Computed values

| Formula | Symmetry | System | Theory | Remark | Result |
|---|---|---|---|---|---|
| YNbO4 | Cmmm | - | MACE-MPA-0 (machine-learned potential) | - | formation energy per atom -3.1 eV/atom |
| tetragonal CaV<sub>2</sub>Ga<sub>4</sub> | I4/mmm | - | HSE06 | - | elastic tensor component C<sub>33</sub> 251.8 GPa; elastic tensor component C<sub>44</sub> 70.25 GPa; Hill-averaged Poisson ratio 0.216; polycrystalline longitudinal sound velocity 5.920 km s⁻¹; isotropic aggregate V<sub>S</sub> 3.561 km s⁻¹; Θ<sub>D</sub> (elastic) 462.8 K |
| tetragonal OsGa<sub>3</sub> | P4<sub>2</sub>/mnm | - | HSE06 | - | calculated E<sub>g</sub>^dir 1.501 eV |
| RbAg2CuS2 | I4/mmm | - | MACE-MPA-0 (machine-learned potential) | - | lowest q = 0 optical phonon frequency ν<sub>opt</sub> (minus sign if imaginary) -33.45 cm^-1 |
| monoclinic Al<sub>3</sub>N<sub>2</sub>As | Cm | - | PBEsol | without LO-TO splitting | top zone-centre optical mode 730 cm^-1 |
| Mg2TiSn | P4/mmm | - | PBEsol | - | bulk resistivity × MFP, directional mean 15.79 10⁻¹⁶ Ω m²; in-plane ρ<sub>0</sub> × λ (⊥ c) 14.43 10⁻¹⁶ Ω m²; c-axis resistivity–mean free path product 19.46 10⁻¹⁶ Ω m²; Hill-averaged Poisson ratio 0.219; polycrystalline longitudinal sound velocity 5.504 km s⁻¹; isotropic aggregate V<sub>S</sub> 3.303 km s⁻¹ |
| TaTiN2 | P321 | on the lattice of TaMoN2 | HSEsol+SOC | - | calculated bandgap 0.0 eV |
| TlGa3Al2P6 | P3m1 | - | DD-r2SCANH | - | calculated bandgap 1.4 eV |